Computed values

Formula & Symmetry & Theory & Remark & Result \\
\hline
tetragonal Zr$_5$Fe$_4$Ru & P4/mmm, tetragonal & r²SCAN & - & bulk modulus 140 GPa \\
monoclinic AgAu$_8$Zn$_2$ & C2/m, monoclinic & r²SCAN & metallic, and in good metals electrons carry most of the heat & bulk over shear modulus 6.30; longitudinal sound speed 3.21 km/s; transverse sound speed 1.16 km/s; mean sound speed 1.32 km/s; Debye temperature 153 K; minimum lattice thermal conductivity 0.47 W/(m K) \\
tetragonal TiFe$_2$Ir & P4/mmm, tetragonal & r²SCAN & - & states at the Fermi level 0.41 per eV per atom \\
Mg7In2 & P-31m & r²SCAN & - & reflectance (450 nm) 90 %; reflectance (550 nm) 89 %; reflectance (633 nm) 88 %; reflectance (650 nm) 88 % \\